Computed values

PBEsol+D3(BJ) gives Te₂GeO₆ (P2₁/c) a calculated direct gap E_g,dir of 3.624 eV.
vdW-DF2 predicts that Ga substituting for Zn (site 1 of 2) in MgZnTe2 (R3m) (1 in 8) (remark: doubtful: it includes the strain energy of another functional's geometry) has an energy of substitution of 0.70 eV.